First-principles data

Within PET-MAD-S 1.6 (machine-learned potential), Mo$_2$CSi in R-3m is found to have a frequency of the lowest Γ-point optical mode (negative values denote imaginary frequencies) of 147.7 cm^-1.

Si$_2$GeO$_6$ in C2 was studied in HSE06@PBE, where its theoretical energy band gap equals 6.5 eV.

A sheet of Sn$_3$SeS$_5$ was studied in DFT-PBEsol, where its mean nearest-neighbor separation equals 2.582 angstrom, its thickness d from the bottommost to the topmost atom equals 3.096 angstrom, its a equals 6.357 angstrom and its average Sn-site bond length (6 nearest neighbors) equals 2.593 angstrom.

PbMg3S4 in R3m was studied in DFT-PBEsol, where its V/N equals 25 A^3/atom.

Within HSE06@PBE, Cd$_3$MgTe$_4$ in P3m1 (+3% [11-20] uniaxial strain, lateral dimensions fixed) is found to have a theoretical lowest direct bandgap of 1.483 eV.

SnHfO$_4$ in P-4m2 (P = 5 GPa) was studied in WC, where its theoretical energy band gap equals 2.0 eV.

Within DFT-PBE, TiCoRu3Si10 in R3m (on the lattice of TiCoNi3Si10) is found to have a DOS within ~0.4 eV of E$_F$ of 0.451 states/eV per atom.

Within DFT (LDA), W$_2$N in I4$_1$/amd is found to have a V/N of 12 A^3/atom.